First-principles data

Crystal & Symmetry & Functional & Result \\
\hline
GaCuRu2Sc4 & R-3m & r2SCAN & ⟨ε2^inter⟩ (800–2500 nm) 31 \\
Ta2CrO5N & P1 & r2SCAN+U & magnitude of ms(Cr) with SOC 2.44 μB \\